Relaxed structures from a DFT study of an adlayer of cod on Al/Cu-terminated η2-CuAl(001) (axes b < c < a)

They can include metastable forms and reference structures, such as a clean host or a free molecule. Learned potentials proposed many of the starting structures, and made any amorphous part.

A slab (Al60C32Cu55H48), relaxed in rev-vdW-DF2 with the first 80 atoms held:
195
Lattice="11.861 0 0 -5.7262 10.3872 0 0 0 30" pbc="T T F"
Al 3.222 1.439 6
Cu 5.719 1.651 6.026
Al -0.295 3.516 6
Cu 2.202 3.728 6.026
Al 8.048 5.594 6
Cu -1.315 5.806 6.026
Al 4.531 7.671 6
Cu 7.028 7.883 6.026
Al 1.013 9.749 6
Cu 3.511 9.961 6.026
Al 8.217 1.863 6.053
Al 4.699 3.94 6.053
Al 1.182 6.018 6.053
Al -2.335 8.095 6.053
Al 6.008 10.173 6.053
Cu 1.074 1.818 7.314
Cu 9.417 3.895 7.314
Cu 5.9 5.973 7.314
Cu 2.382 8.05 7.314
Cu -1.135 10.128 7.314
Cu 10.333 1.429 7.399
Cu 6.815 3.507 7.399
Cu 3.298 5.584 7.399
Cu -0.219 7.662 7.399
Cu -3.737 9.739 7.399
Al 5.745 1.694 8.638
Al 2.228 3.772 8.638
Al -1.29 5.849 8.638
Al 7.054 7.926 8.638
Al 3.536 10.004 8.638
Al 2.954 0.985 8.86
Al -0.563 3.063 8.86
Al 7.78 5.14 8.86
Al 4.263 7.217 8.86
Al 0.745 9.295 8.86
Al 0.163 0.276 9.083
Al 8.507 2.353 9.083
Al 4.989 4.431 9.083
Al 1.472 6.508 9.083
Al -2.046 8.586 9.083
Cu 7.436 0.541 10.321
Cu 3.919 2.618 10.321
Cu 0.401 4.696 10.321
Cu -3.116 6.773 10.321
Cu 5.227 8.851 10.321
Cu 4.834 0.152 10.406
Cu 1.317 2.229 10.406
Cu -2.201 4.307 10.406
Cu 6.143 6.384 10.406
Cu 2.625 8.462 10.406
Al 9.552 0.107 11.668
Cu 0.189 0.319 11.694
Al 2.686 0.531 11.72
Al 6.035 2.185 11.668
Cu 8.532 2.397 11.694
Al -0.832 2.608 11.72
Al 2.517 4.262 11.668
Cu 5.015 4.474 11.694
Al 7.512 4.686 11.72
Al -1 6.34 11.668
Cu 1.497 6.551 11.694
Al 3.995 6.763 11.72
Al -4.518 8.417 11.668
Cu -2.02 8.629 11.694
Al 0.477 8.841 11.72
Cu 7.404 0.486 12.982
Cu 3.886 2.564 12.982
Cu 0.369 4.641 12.982
Cu -3.148 6.718 12.982
Cu 5.195 8.796 12.982
Cu 4.802 0.097 13.067
Cu 1.284 2.175 13.067
Cu -2.233 4.252 13.067
Cu 6.111 6.33 13.067
Cu 2.593 8.407 13.067
Al 0.214 0.362 14.305
Al 8.557 2.44 14.305
Al 5.04 4.517 14.305
Al 1.523 6.595 14.305
Al -1.995 8.672 14.305
Al 2.275 3.848 14.508
Al 3.607 10.1 14.487
Al 5.716 1.675 14.62
Al -1.299 5.818 14.632
Al 7.074 7.972 14.6
Al 2.898 1.026 14.724
Al -0.513 3.035 14.694
Al 7.781 5.166 14.67
Al 0.796 9.3 14.683
Al 4.265 7.311 14.836
Cu 7.668 0.934 16.035
Cu 6.784 3.336 15.975
Cu -0.339 7.547 15.965
Cu 10.245 1.28 16.112
Cu 4.218 3.033 16.132
Cu 0.635 5.128 16.137
Cu 3.21 5.434 16.054
Cu -2.895 7.187 16.087
Cu 5.497 9.244 16.181
Cu -3.836 9.59 16.176
Al 5.473 5.141 17.037
Cu 3.377 0.936 17.099
Cu -0.735 3.356 17.089
Cu 7.955 5.228 17.114
Al 1.81 7.207 17.108
Cu 0.747 9.476 17.138
Al 2.023 3.378 17.236
Al 3.266 9.611 17.202
Cu 4.286 7.337 17.404
Al 0.476 0.879 17.481
Al 8.715 2.816 17.599
Al -1.425 5.724 17.65
Al 6.879 7.532 17.64
Al -1.696 8.955 17.634
Al 5.763 1.511 17.658
C 1.94 2.781 19.172
C 0.857 1.7 19.344
H 2.933 2.332 19.354
C -1.165 6.651 19.449
C 4.746 7.457 19.433
C -1.83 8.034 19.445
C 6.537 1.951 19.502
C 7.927 2.594 19.472
H -0.064 6.784 19.516
H -2.925 7.896 19.51
H -0.085 2.204 19.627
H 2.568 4.817 19.573
C 6.243 7.597 19.591
H 7.819 3.674 19.704
H 0.837 4.553 19.75
H 5.155 3.613 19.822
H 4.401 6.456 19.752
H 2.864 8.484 19.8
H 4.294 9.534 19.798
H 6.653 0.922 19.895
H 6.483 8.611 19.937
H -3.84 10.257 19.918
C 1.818 4.096 19.966
H 6.736 5.551 20.119
C 3.921 8.54 20.118
H 9.974 2.383 20.153
H 0.706 8.82 20.157
H -1.553 10.065 20.208
H 9.021 0.901 20.254
C 5.48 2.684 20.339
H -2.616 5.281 20.326
C 1.171 0.593 20.355
H 4.58 2.046 20.407
C 8.976 1.992 20.422
H 0.241 0.032 20.549
C 6.849 6.569 20.539
H -0.949 4.793 20.558
C -1.611 5.677 20.556
H 7.927 6.75 20.626
C -1.411 9.026 20.567
C 0.037 8.912 21.042
H -2.077 8.942 21.444
C 2.023 4.044 21.5
H 0.33 9.873 21.499
H 2.747 1.478 21.562
C 1.747 1.04 21.721
H 2.999 3.572 21.699
H 6.713 3.83 21.695
C 3.909 8.489 21.673
C 5.913 3.078 21.772
C 8.806 2.263 21.939
H 2.098 5.087 21.852
H 5.219 6.159 21.924
C -1.648 6.261 21.986
C 6.239 6.577 21.968
H -2.414 7.051 22.032
H 3.555 7.483 21.961
C 0.378 7.841 22.039
H 3.135 9.199 22.007
H 8.695 3.354 22.075
H 1.891 0.136 22.336
C 0.943 3.342 22.273
H 5.064 3.569 22.276
C 0.851 2.013 22.41
H 9.755 1.992 22.43
C 5.195 8.81 22.379
C -0.317 6.775 22.465
H 1.348 7.994 22.522
C 7.679 1.534 22.614
C 6.394 1.91 22.569
H 6.833 5.9 22.604
C 6.211 7.952 22.552
H -1.994 5.468 22.672
H 0.191 3.971 22.758
H 5.285 9.82 22.792
H 0.029 1.599 23.004
H 5.639 1.311 23.091
H 7.104 8.289 23.09
H 7.943 0.635 23.183
H 0.163 6.177 23.247

A slab (Al60C40Cu55H60), relaxed in rev-vdW-DF2 with the first 80 atoms held:
215
Lattice="11.861 0 0 -5.7262 10.3872 0 0 0 30" pbc="T T F"
Al 3.222 1.439 6
Cu 5.719 1.651 6.026
Al -0.295 3.516 6
Cu 2.202 3.728 6.026
Al 8.048 5.594 6
Cu -1.315 5.806 6.026
Al 4.531 7.671 6
Cu 7.028 7.883 6.026
Al 1.013 9.749 6
Cu 3.511 9.961 6.026
Al 8.217 1.863 6.053
Al 4.699 3.94 6.053
Al 1.182 6.018 6.053
Al -2.335 8.095 6.053
Al 6.008 10.173 6.053
Cu 1.074 1.818 7.314
Cu 9.417 3.895 7.314
Cu 5.9 5.973 7.314
Cu 2.382 8.05 7.314
Cu -1.135 10.128 7.314
Cu 10.333 1.429 7.399
Cu 6.815 3.507 7.399
Cu 3.298 5.584 7.399
Cu -0.219 7.662 7.399
Cu -3.737 9.739 7.399
Al 5.745 1.694 8.638
Al 2.228 3.772 8.638
Al -1.29 5.849 8.638
Al 7.054 7.926 8.638
Al 3.536 10.004 8.638
Al 2.954 0.985 8.86
Al -0.563 3.063 8.86
Al 7.78 5.14 8.86
Al 4.263 7.217 8.86
Al 0.745 9.295 8.86
Al 0.163 0.276 9.083
Al 8.507 2.353 9.083
Al 4.989 4.431 9.083
Al 1.472 6.508 9.083
Al -2.046 8.586 9.083
Cu 7.436 0.541 10.321
Cu 3.919 2.618 10.321
Cu 0.401 4.696 10.321
Cu -3.116 6.773 10.321
Cu 5.227 8.851 10.321
Cu 4.834 0.152 10.406
Cu 1.317 2.229 10.406
Cu -2.201 4.307 10.406
Cu 6.143 6.384 10.406
Cu 2.625 8.462 10.406
Al 9.552 0.107 11.668
Cu 0.189 0.319 11.694
Al 2.686 0.531 11.72
Al 6.035 2.185 11.668
Cu 8.532 2.397 11.694
Al -0.832 2.608 11.72
Al 2.517 4.262 11.668
Cu 5.015 4.474 11.694
Al 7.512 4.686 11.72
Al -1 6.34 11.668
Cu 1.497 6.551 11.694
Al 3.995 6.763 11.72
Al -4.518 8.417 11.668
Cu -2.02 8.629 11.694
Al 0.477 8.841 11.72
Cu 7.404 0.486 12.982
Cu 3.886 2.564 12.982
Cu 0.369 4.641 12.982
Cu -3.148 6.718 12.982
Cu 5.195 8.796 12.982
Cu 4.802 0.097 13.067
Cu 1.284 2.175 13.067
Cu -2.233 4.252 13.067
Cu 6.111 6.33 13.067
Cu 2.593 8.407 13.067
Al 0.214 0.362 14.305
Al 8.557 2.44 14.305
Al 5.04 4.517 14.305
Al 1.523 6.595 14.305
Al -1.995 8.672 14.305
Al 5.782 1.736 14.58
Al 2.265 3.814 14.58
Al -1.252 5.891 14.581
Al 7.091 7.969 14.58
Al 3.574 10.046 14.58
Al 2.992 1.04 14.765
Al -0.526 3.118 14.765
Al 7.818 5.195 14.765
Al 4.301 7.273 14.765
Al 0.783 9.35 14.765
Cu 10.243 1.31 16.052
Cu 6.726 3.387 16.052
Cu 3.209 5.465 16.052
Cu -0.309 7.542 16.052
Cu -3.826 9.62 16.052
Cu 7.711 1.008 16.17
Cu 4.193 3.086 16.17
Cu 0.676 5.163 16.169
Cu -2.841 7.24 16.17
Cu 5.502 9.318 16.17
Al 0.628 1.139 17.013
Al 8.971 3.217 17.013
Al 5.454 5.295 17.012
Al 1.937 7.372 17.013
Al -1.581 9.45 17.013
Cu 3.02 1.226 17.276
Cu -0.497 3.304 17.276
Cu 7.846 5.381 17.277
Cu 4.329 7.458 17.276
Cu 0.811 9.536 17.276
Al 5.638 1.524 17.635
Al 2.12 3.602 17.634
Al -1.397 5.679 17.635
Al 6.946 7.756 17.635
Al 3.429 9.834 17.634
C 2.439 1.679 19.271
C -1.078 3.756 19.271
C 7.265 5.833 19.271
C 3.747 7.911 19.271
C 0.23 9.988 19.271
H 9.683 1.912 19.428
H 6.164 3.989 19.428
H 2.646 6.067 19.428
H -0.872 8.144 19.43
H -4.388 10.222 19.429
C 5.862 1.072 19.592
H 3.418 1.287 19.556
C 2.345 3.15 19.593
H -0.099 3.365 19.557
C -1.173 5.227 19.593
H 8.244 5.442 19.557
C 7.17 7.304 19.593
H 4.726 7.519 19.556
C 3.653 9.382 19.593
H 1.209 9.596 19.557
H 0.379 1.284 19.771
H 8.723 3.361 19.77
H 5.205 5.438 19.771
H 1.688 7.516 19.771
H -1.83 9.593 19.772
C 1.374 0.829 19.911
C 9.718 2.906 19.91
C 6.2 4.983 19.91
C 2.683 7.061 19.91
C -0.835 9.138 19.911
H 7.935 1.321 20.008
H 4.418 3.397 20.008
H 0.9 5.477 20.01
H -2.617 7.553 20.01
H 5.726 9.63 20.009
H 4.909 1.271 20.099
H 1.392 3.349 20.099
H -2.126 5.426 20.099
H 6.217 7.503 20.099
H 2.7 9.582 20.099
C 6.978 1.544 20.492
C 3.461 3.622 20.493
C -0.057 5.7 20.494
C -3.575 7.776 20.494
C 4.769 9.854 20.494
H 10.454 0.549 20.619
H 6.936 2.627 20.617
H 3.421 4.704 20.617
H -0.1 6.782 20.619
H -3.617 8.859 20.619
C 1.656 0.594 21.427
C 9.999 2.672 21.426
C 6.482 4.748 21.426
C 2.965 6.826 21.426
C -0.553 8.904 21.427
H 2.719 0.313 21.492
H -0.799 2.389 21.492
H 7.545 4.467 21.491
H 4.028 6.545 21.491
H 0.51 8.622 21.492
H 9.43 1.791 21.749
H 3.971 1.956 21.749
H 5.913 3.867 21.749
H 2.396 5.945 21.749
H 0.453 4.033 21.751
H -3.065 6.109 21.75
H -1.122 8.024 21.75
H 5.28 8.188 21.751
H -4.639 10.101 21.75
H 1.762 10.266 21.75
C 7.024 0.863 21.891
C 3.506 2.94 21.891
C -0.012 5.017 21.892
C -3.529 7.093 21.892
C 4.815 9.172 21.892
C 1.395 1.704 22.401
C 9.738 3.781 22.401
C 6.22 5.858 22.401
C 2.704 7.936 22.401
C -0.814 10.015 22.401
H 7.709 1.44 22.532
H 4.192 3.517 22.533
H 0.673 5.594 22.534
H -2.844 7.67 22.534
H 5.5 9.749 22.534
C 5.74 0.659 22.626
C 2.223 2.736 22.627
C -1.296 4.813 22.627
C 7.047 6.889 22.627
C 3.53 8.967 22.627
H 0.481 1.631 23
H 8.823 3.708 23
H 5.306 5.785 23
H 1.789 7.862 23.001
H -1.728 9.942 23
H 5.466 1.391 23.392
H 1.949 3.468 23.393
H -1.57 5.544 23.394
H 6.773 7.621 23.393
H 3.256 9.699 23.393

A slab (Al60C40Cu55H60), relaxed in rev-vdW-DF2 with the first 80 atoms held:
215
Lattice="11.861 0 0 -5.7262 10.3872 0 0 0 30" pbc="T T F"
Al 3.222 1.439 6
Cu 5.719 1.651 6.026
Al -0.295 3.516 6
Cu 2.202 3.728 6.026
Al 8.048 5.594 6
Cu -1.315 5.806 6.026
Al 4.531 7.671 6
Cu 7.028 7.883 6.026
Al 1.013 9.749 6
Cu 3.511 9.961 6.026
Al 8.217 1.863 6.053
Al 4.699 3.94 6.053
Al 1.182 6.018 6.053
Al -2.335 8.095 6.053
Al 6.008 10.173 6.053
Cu 1.074 1.818 7.314
Cu 9.417 3.895 7.314
Cu 5.9 5.973 7.314
Cu 2.382 8.05 7.314
Cu -1.135 10.128 7.314
Cu 10.333 1.429 7.399
Cu 6.815 3.507 7.399
Cu 3.298 5.584 7.399
Cu -0.219 7.662 7.399
Cu -3.737 9.739 7.399
Al 5.745 1.694 8.638
Al 2.228 3.772 8.638
Al -1.29 5.849 8.638
Al 7.054 7.926 8.638
Al 3.536 10.004 8.638
Al 2.954 0.985 8.86
Al -0.563 3.063 8.86
Al 7.78 5.14 8.86
Al 4.263 7.217 8.86
Al 0.745 9.295 8.86
Al 0.163 0.276 9.083
Al 8.507 2.353 9.083
Al 4.989 4.431 9.083
Al 1.472 6.508 9.083
Al -2.046 8.586 9.083
Cu 7.436 0.541 10.321
Cu 3.919 2.618 10.321
Cu 0.401 4.696 10.321
Cu -3.116 6.773 10.321
Cu 5.227 8.851 10.321
Cu 4.834 0.152 10.406
Cu 1.317 2.229 10.406
Cu -2.201 4.307 10.406
Cu 6.143 6.384 10.406
Cu 2.625 8.462 10.406
Al 9.552 0.107 11.668
Cu 0.189 0.319 11.694
Al 2.686 0.531 11.72
Al 6.035 2.185 11.668
Cu 8.532 2.397 11.694
Al -0.832 2.608 11.72
Al 2.517 4.262 11.668
Cu 5.015 4.474 11.694
Al 7.512 4.686 11.72
Al -1 6.34 11.668
Cu 1.497 6.551 11.694
Al 3.995 6.763 11.72
Al -4.518 8.417 11.668
Cu -2.02 8.629 11.694
Al 0.477 8.841 11.72
Cu 7.404 0.486 12.982
Cu 3.886 2.564 12.982
Cu 0.369 4.641 12.982
Cu -3.148 6.718 12.982
Cu 5.195 8.796 12.982
Cu 4.802 0.097 13.067
Cu 1.284 2.175 13.067
Cu -2.233 4.252 13.067
Cu 6.111 6.33 13.067
Cu 2.593 8.407 13.067
Al 0.214 0.362 14.305
Al 8.557 2.44 14.305
Al 5.04 4.517 14.305
Al 1.523 6.595 14.305
Al -1.995 8.672 14.305
Al 2.326 3.845 14.54
Al 3.591 10.1 14.452
Al 2.918 0.97 14.615
Al 5.751 1.71 14.586
Al -0.515 3.037 14.641
Al -1.305 5.866 14.601
Al 7.083 7.932 14.597
Al 0.752 9.291 14.639
Al 7.793 5.201 14.833
Al 4.267 7.275 14.833
Cu 10.25 1.26 16.039
Cu 6.685 3.375 16.033
Cu 0.65 5.12 16.015
Cu -0.339 7.524 16.021
Cu 7.689 0.961 16.12
Cu 5.501 9.214 16.078
Cu -3.839 9.566 16.097
Cu 4.218 3.06 16.184
Cu 3.23 5.458 16.179
Cu -2.876 7.169 16.25
Cu 3.063 1.103 16.97
Cu -0.606 3.316 17.007
Cu 0.872 9.346 17.019
Al 8.874 3.108 17.055
Al 3.276 9.408 17.062
Al 1.98 3.423 17.267
Al 0.459 0.838 17.354
Cu 7.821 5.278 17.421
Cu 4.464 7.283 17.429
Al 5.576 1.312 17.498
Al -1.705 9.206 17.479
Al 1.677 6.954 17.588
Al 5.314 4.904 17.711
Al -1.307 5.7 17.659
Al 6.941 7.641 17.727
H 8.22 2.609 19.094
H 4.274 9.938 19.145
C 0.577 1.541 19.242
C 1.539 2.743 19.151
H 1.527 9.652 19.279
C 5.543 0.535 19.421
H -1.095 2.846 19.364
C 7.28 4.571 19.374
C 5.115 7.942 19.39
C -1.165 9.725 19.415
H 3.27 1.578 19.484
H 5.669 3.176 19.509
C -0.392 5.855 19.528
C 0.931 6.631 19.488
H 3.565 3.271 19.645
H 1.051 3.636 19.57
C 5.813 4.27 19.591
C 6.591 8.17 19.645
H -0.551 8.821 19.572
H -5.05 9.252 19.644
H -0.173 4.785 19.684
H 1.062 0.755 19.845
H 7.671 0.869 19.807
C 8.247 3.481 19.803
H 9.273 3.872 19.788
H 7.571 5.515 19.835
H 4.793 6.998 19.836
H 0.711 7.665 19.803
H 3.154 8.734 19.825
C 4.2 9.071 19.841
C 6.905 0.09 19.932
H 10.374 1.241 19.917
C -0.69 1.993 19.939
C 2.828 2.496 19.892
H 2.521 5.222 19.886
H 5.15 1.323 20.083
H -2.926 8.905 20.29
H -2.376 5.792 20.353
C 2.078 6.113 20.363
H 2.883 6.864 20.367
H -1.619 7.361 20.438
H 2.871 0.227 20.476
C -2.232 9.721 20.505
C -1.421 6.293 20.58
H 4.058 4.57 20.781
H -3.596 7.407 20.795
C 5.129 4.76 20.88
C 7.182 7.51 20.899
H 5.195 5.846 20.986
H 6.82 6.486 20.988
H 6.951 2.416 21.145
C 7.95 2.867 21.188
C 4.555 9.608 21.244
H 5.58 9.996 21.201
H 0.078 3.465 21.295
H 8.661 2.044 21.361
C 2.734 2.438 21.44
C -0.425 2.493 21.385
H 0.736 8.918 21.354
C 1.172 9.928 21.382
H 9.635 0.084 21.468
H 2.205 9.797 21.715
H 3.741 2.177 21.791
H 2.562 3.466 21.783
H 1.139 4.84 21.829
C 1.783 5.731 21.833
H -1.381 2.685 21.89
H -1.111 8.587 21.919
C -1.716 9.5 21.947
C -1.194 6.029 22.101
C 0.427 1.609 22.237
C 1.767 1.556 22.197
H 5.416 3.063 22.204
C 5.533 4.157 22.249
H -0.956 4.961 22.229
H -4.728 9.24 22.226
C 8.005 3.858 22.301
H 2.742 5.429 22.287
C 6.914 8.162 22.279
C 4.452 8.586 22.326
C 6.15 0.34 22.4
C 4.84 0.166 22.625
H -2.177 6.178 22.579
H -2.582 9.269 22.586
H 8.98 4.096 22.73
C 1.141 6.74 22.723
H 3.46 8.358 22.723
C 6.908 4.474 22.757
C 5.522 7.932 22.794
H -0.085 0.947 22.943
H 2.238 0.855 22.891
C -0.185 6.85 22.857
H 6.698 1.085 22.986
H 4.788 4.511 22.983
H -4.225 7.727 22.99
H 1.784 7.375 23.338
H 4.36 0.771 23.402
H 7.005 5.216 23.556
H 5.385 7.173 23.572
H -0.57 7.561 23.593

A slab (Al60C40Cu55H60), relaxed in rev-vdW-DF2 with the first 80 atoms held:
215
Lattice="11.861 0 0 -5.7262 10.3872 0 0 0 30" pbc="T T F"
Al 3.222 1.439 6
Cu 5.719 1.651 6.026
Al -0.295 3.516 6
Cu 2.202 3.728 6.026
Al 8.048 5.594 6
Cu -1.315 5.806 6.026
Al 4.531 7.671 6
Cu 7.028 7.883 6.026
Al 1.013 9.749 6
Cu 3.511 9.961 6.026
Al 8.217 1.863 6.053
Al 4.699 3.94 6.053
Al 1.182 6.018 6.053
Al -2.335 8.095 6.053
Al 6.008 10.173 6.053
Cu 1.074 1.818 7.314
Cu 9.417 3.895 7.314
Cu 5.9 5.973 7.314
Cu 2.382 8.05 7.314
Cu -1.135 10.128 7.314
Cu 10.333 1.429 7.399
Cu 6.815 3.507 7.399
Cu 3.298 5.584 7.399
Cu -0.219 7.662 7.399
Cu -3.737 9.739 7.399
Al 5.745 1.694 8.638
Al 2.228 3.772 8.638
Al -1.29 5.849 8.638
Al 7.054 7.926 8.638
Al 3.536 10.004 8.638
Al 2.954 0.985 8.86
Al -0.563 3.063 8.86
Al 7.78 5.14 8.86
Al 4.263 7.217 8.86
Al 0.745 9.295 8.86
Al 0.163 0.276 9.083
Al 8.507 2.353 9.083
Al 4.989 4.431 9.083
Al 1.472 6.508 9.083
Al -2.046 8.586 9.083
Cu 7.436 0.541 10.321
Cu 3.919 2.618 10.321
Cu 0.401 4.696 10.321
Cu -3.116 6.773 10.321
Cu 5.227 8.851 10.321
Cu 4.834 0.152 10.406
Cu 1.317 2.229 10.406
Cu -2.201 4.307 10.406
Cu 6.143 6.384 10.406
Cu 2.625 8.462 10.406
Al 9.552 0.107 11.668
Cu 0.189 0.319 11.694
Al 2.686 0.531 11.72
Al 6.035 2.185 11.668
Cu 8.532 2.397 11.694
Al -0.832 2.608 11.72
Al 2.517 4.262 11.668
Cu 5.015 4.474 11.694
Al 7.512 4.686 11.72
Al -1 6.34 11.668
Cu 1.497 6.551 11.694
Al 3.995 6.763 11.72
Al -4.518 8.417 11.668
Cu -2.02 8.629 11.694
Al 0.477 8.841 11.72
Cu 7.404 0.486 12.982
Cu 3.886 2.564 12.982
Cu 0.369 4.641 12.982
Cu -3.148 6.718 12.982
Cu 5.195 8.796 12.982
Cu 4.802 0.097 13.067
Cu 1.284 2.175 13.067
Cu -2.233 4.252 13.067
Cu 6.111 6.33 13.067
Cu 2.593 8.407 13.067
Al 0.214 0.362 14.305
Al 8.557 2.44 14.305
Al 5.04 4.517 14.305
Al 1.523 6.595 14.305
Al -1.995 8.672 14.305
Al 5.785 1.746 14.538
Al 2.267 3.823 14.538
Al -1.25 5.901 14.538
Al 7.093 7.978 14.538
Al 3.576 10.056 14.538
Al 2.986 1.038 14.808
Al -0.531 3.116 14.808
Al 7.812 5.193 14.808
Al 4.295 7.271 14.808
Al 0.778 9.348 14.808
Cu 10.239 1.292 16.032
Cu 6.722 3.37 16.032
Cu 3.204 5.447 16.032
Cu -0.313 7.525 16.032
Cu -3.831 9.602 16.032
Cu 7.678 0.94 16.084
Cu 4.16 3.017 16.084
Cu 0.643 5.095 16.084
Cu -2.875 7.172 16.084
Cu 5.469 9.249 16.084
Al 0.585 1.049 17.086
Al 8.929 3.127 17.086
Al 5.411 5.204 17.086
Al 1.894 7.282 17.086
Al -1.624 9.359 17.086
Cu 2.991 1.149 17.396
Cu -0.527 3.227 17.395
Cu 7.817 5.304 17.396
Cu 4.299 7.381 17.396
Cu 0.782 9.459 17.395
Al 5.596 1.455 17.484
Al 2.078 3.532 17.484
Al -1.439 5.61 17.484
Al 6.904 7.687 17.484
Al 3.387 9.764 17.484
H 8.325 1.621 19.288
H 4.807 3.699 19.288
H 1.289 5.776 19.288
H -2.228 7.853 19.288
H 6.116 9.931 19.288
C 6.206 1.318 19.389
C 2.786 1.892 19.4
C 2.688 3.395 19.389
C -0.731 3.97 19.4
C -0.829 5.473 19.389
C 7.612 6.047 19.4
C 7.515 7.55 19.389
C 4.095 8.124 19.4
C 3.997 9.627 19.389
C 0.577 10.202 19.4
H 3.811 1.569 19.587
H 0.294 3.647 19.586
H 8.637 5.724 19.586
H 5.12 7.801 19.586
H 1.603 9.879 19.586
H 10.94 0.989 19.707
H 7.423 3.066 19.707
H 3.905 5.144 19.708
H 0.387 7.221 19.707
H -3.13 9.299 19.707
C 7.461 1.983 19.882
C 3.944 4.061 19.882
C 0.426 6.139 19.882
C -3.091 8.216 19.882
C 5.252 10.293 19.882
H 5.382 1.631 20.043
H 1.865 3.708 20.043
H -1.653 5.785 20.043
H 6.69 7.862 20.043
H 3.173 9.94 20.043
H 1.68 0.197 20.189
H 10.023 2.275 20.188
H 6.506 4.352 20.189
H 2.988 6.43 20.188
H -0.53 8.508 20.188
C 1.877 1.247 20.416
H 0.899 1.748 20.409
C -1.64 3.324 20.416
H 9.243 3.825 20.409
C 6.703 5.402 20.416
H 5.725 5.903 20.409
C 3.186 7.479 20.416
H 2.208 7.98 20.408
C -0.332 9.557 20.416
H -1.31 10.058 20.409
H 8.278 0.695 21.409
C 7.771 1.669 21.38
H 4.76 2.772 21.409
C 4.253 3.747 21.381
H 1.243 4.851 21.409
C 0.735 5.825 21.381
H -2.274 6.928 21.409
C -2.782 7.902 21.38
H 6.069 9.005 21.409
C 5.561 9.979 21.381
H 0.147 0.326 21.754
H 3.557 1.036 21.76
C 2.491 1.299 21.849
H 8.492 2.403 21.754
H 0.04 3.113 21.759
C -1.025 3.376 21.849
H 4.974 4.48 21.754
H 8.383 5.191 21.76
C 7.318 5.454 21.849
H 1.455 6.559 21.754
H 4.865 7.268 21.76
C 3.8 7.531 21.849
H -2.061 8.636 21.754
H 1.348 9.345 21.76
C 0.283 9.608 21.849
C 6.635 1.611 22.357
C 3.117 3.689 22.357
C -0.4 5.766 22.357
C -3.917 7.844 22.357
C 4.426 9.921 22.357
H 2.031 0.504 22.459
H 10.376 2.581 22.459
H 6.858 4.659 22.459
H 3.34 6.736 22.459
H -0.177 8.814 22.459
C 5.876 0.528 22.577
C 2.359 2.606 22.577
C -1.159 4.682 22.577
C 7.185 6.76 22.577
C 3.667 8.837 22.577
H 9.955 0.429 22.955
H 6.438 2.507 22.955
H 2.92 4.584 22.955
H -0.598 6.661 22.955
H -4.115 8.739 22.955
H 5.094 0.591 23.341
H 1.577 2.669 23.341
H -1.941 4.745 23.341
H 6.403 6.824 23.341
H 2.885 8.901 23.341
